diamond-cubic Ge (space group Fd-3m), N on Ge's site next to P on Ge's site by HSE06 (remark: shallow levels aren't counted) => only stable charge 0 e
4H-CSi (space group No. 186), O_C-Be_Si associate by HSE06 (remark: shallow levels aren't counted) => only stable charge 0 e
2H-WSe2 (space group P63/mmc), Ta on W's site next to interstitial H by HSE06 (remark: shallow levels aren't counted) => only stable charge 0 e
Si-I, H_i-Ga_Si associate by HSE06 (remark: shallow levels aren't counted) => only stable charge 0 e
zinc blende AlAs, C_As defect by HSE06 (remark: shallow levels aren't counted) => only stable charge -1 e
cubic AsGa, Si_Ga-Mg_Ga associate by HSE06 (remark: shallow levels aren't counted) => only stable charge 0 e
monoclinic GaInO4Zn (space group No. 10), Sn_Ga-Al_Zn associate, ordered alloy phase by HSE06 (remark: shallow levels aren't counted) => only stable charge 2 e
zinc blende InP (space group No. 216), N_P defect by HSE06 (remark: shallow levels aren't counted) => only stable charge 0 e
rutile GeO2, Sb_Ge-Sb_Ge associate by HSE06 (remark: shallow levels aren't counted) => only stable charge 2 e
CuAu-I ordered As2GaIn, Sn_In-Be_Ga associate, ordered alloy phase by HSE06 (remark: Be_Ga–Sn_In(0) can rearrange into a lower defect; shallow levels aren't counted) => only stable charge 0 e
2H-WS2 (space group P63/mmc), Nb on W's site next to O on S's site by HSE06 (remark: shallow levels aren't counted) => only stable charge -1 e
wurtzite ZnO (space group P63mc), F on O's site next to F on O's site by HSE06 (remark: shallow levels aren't counted) => only stable charge 2 e